First-principles data

According to r2SCAN with HSE06's shift, non-crystalline Ge35As30Se35 (remark: a learned potential made the glass; this method failed a lab check: Tauc gap, between like materials) has a theoretical Tauc-plot optical bandgap of 0.934 eV.
According to r2SCAN, non-crystalline Mo57Pt5N38 (remark: a learned potential made the glass) has a material density of 9.295 g cm⁻³, a ⟨CN⟩ of 9.13, a mean bond length of 2.572 Å and a formation energy of -0.207 eV atom⁻¹.
At the r2SCAN level, amorphous In58Sn36Si6 oxide (remark: a learned potential made the glass) shows a total dielectric constant (electronic + ionic) of 15.0.
According to r2SCAN, non-crystalline 74.2SiO2·12.4Al2O3·13.5CaO (remark: a learned potential made the glass) has a total dielectric constant (electronic + ionic) of 5.41.